(11-20) rhombohedral Ba1 Ge1 Pt1 Sr1 surface (space group R3m, No. 160), 11.0 Å thin film / PBEsol / specific surface energy: 0.65 J/m²
(110) tetragonal O4 Pt1 Sn1 surface (space group I4_1md, No. 109), 6.9 Å thin film / HSE06 / average distance from each atom to its closest neighbor: 1.974 angstrom / geometric slab thickness excluding atomic radii: 6.632 angstrom / minimum atomic pair distance r_min: 1.947 angstrom
LaCuRhGe2 (space group I-4m2), (100) surface, 6.3 Å film / HSE06 / calculated band gap Eg: 0.00 eV
CaCuAl, (100) film, about 14 Å thick (on the ordered crystal's own axes) / HSE06 / calculated band gap Eg: 0.00 eV